Computed values

We ran HSE06 on the (100) monoclinic MoEuO4F surface (space group P21/c) (O-terminated, with half a plane of O, Mo, O and O beneath, from the bulk band edges) and found that its ionization potential is 10.25 eV.
We ran r2SCAN on the (10-10) hexagonal GaCuU surface (space group P63/mmc) (CuGa-terminated, with 2 U beneath) and found that its work function is 4.67 eV.
We ran r2SCAN on the (001) monoclinic RhPtCa2O6 surface (space group C2/m) (CaO-terminated, with O beneath) and found that its work function is 3.47 eV.
When the (101) orthorhombic Hf2N2S surface (space group Immm) (Hf-terminated, with N beneath, from the bulk band edges) is calculated with HSE06, the ionization potential is 4.43 eV.